Computed values

Task: estimate the HSE06 hybrid DFT result for the F_O–Ca_Zr complex in m-ZrO2 (charge 0, spin 1/2, on the O site with 3 Zr at a mean 2.09 Å, about C1 symmetry, nucleus: Zr with 7 O at 1.99 to 2.35 Å, 2.14 Å from the atom with the most spin) (remark: this charge is never the stable one; the isotropic part is numerically unsure by about 3 MHz; the isotropic part lacks core polarization).
Answer: ⁹¹Zr Fermi contact term A_iso 14.1 MHz

Q: What does HSE06 hybrid DFT give for the W_Hf–Mg_Hf complex in ordered Hf0.5Zr0.5O2 (Pc) (polar orthorhombic phase, Hf and Zr in alternate (001) planes, charge -2, spin 1, about C1 symmetry, nucleus: Zr with 7 O at 2.07 to 2.31 Å, 3.4 Å from the atom with the most spin) (remark: hardly checked against measurements for such a metal; the isotropic part is numerically unsure by about 3 MHz; the isotropic part lacks core polarization)?
A: The ⁹¹Zr Fermi contact term A_iso is -5.93 MHz.